crystal & symmetry & system & theory & remark & result \\
\hline
rhombohedral Au4CaMgY2 & R-3m, No. 166 & - & vdW-DF2 & - & density of states within about 0.4 eV of the Fermi energy 0.572 states/eV per atom \\
ZrTiFe2 & P4/mmm & - & DFT-r2SCAN & doubtful & density of states within about 0.4 eV of the Fermi energy 0.469 states/eV per atom \\
rhombohedral AgCl3Mg(11-20) & R-3, No. 148 & 13.0 Å thick film & DFT-r2SCAN & - & calculated direct gap E_g,dir 3.417 eV \\
orthorhombic GeO5Sb2 & Cmc21, No. 36 & - & DFT-r2SCAN & - & m_e* 0.86 m_e \\
TeSe2 & C2 & - & SCAN+rVV10 & doubtful: it relaxed to a cell whose proportions differ from the given one's by over 8% & m_e* 0.13 m_e \\
trigonal MoTe8TiW2 & P3m1, No. 156 & arsenic-on-tellurium substitution (site 8 of 8), 1 out of 24 & r²SCAN+rVV10 & - & density of states within about 0.4 eV of the Fermi energy 0.316 states/eV per atom \\
trigonal Ge2Ir2LaMg(10-10) & P-3m1, No. 164 & 3.7 Å thick film & PET-MAD-S 1.6 (machine-learned potential) & - & γ_surf 1.5 J/m2 \\
tetragonal AlI4Na(100) & I-4, No. 82 & 17.8 Å thick film & DFT-HSE06 & - & calculated direct gap E_g,dir 4.864 eV \\
WMoS3Se & C2/m & sheet, 1 layer & HSE06+D3(BJ) & - & m_e* 0.36 m_e \\
monoclinic PtS2Se2Ta & Cm, No. 8 & nanosheet, N = 4 layers & DFT (LDA) & - & density of states within about 0.2 eV of the Fermi energy 0.575 states/eV per atom \\
rhombohedral MoTa3W3 & R3m, No. 160 & - & SCAN+rVV10 & - & density of states within about 0.4 eV of the Fermi energy 0.579 states/eV per atom \\
NpS & Fm-3m & - & DFT (LDA) & - & mean atomic volume 19 Å3/atom \\
monoclinic Ag2Al7Y3 & C2/m, No. 12 & - & DFT-HSE06 & - & density of states within about 0.4 eV of the Fermi energy 0.291 states/eV per atom \\
hexagonal CScSnZr(11-20) & P63mc, No. 186 & 8.3 Å thick film & DFT-r2SCAN & - & density of states within about 0.2 eV of the Fermi energy 0.532 states/eV per atom \\
trigonal Ge2HfO9Sr3 & P-3m1, No. 164 & selenium-on-oxygen substitution (next to 1 Ge and 1 Hf), 1 out of 27 & DFT-HSE06 & - & lattice parameter along the a axis 5.670 angstrom; unit cell dimension c 6.896 angstrom; average distance from the dopant site to its 2 nearest neighbors 2.426 angstrom; ΔV_atom/V_atom 5.646 % \\
tetragonal Al4RuSc5 & P4/mmm, No. 123 & - & SevenNet-0 (machine-learned potential) & - & E_form -0.5 eV per atom \\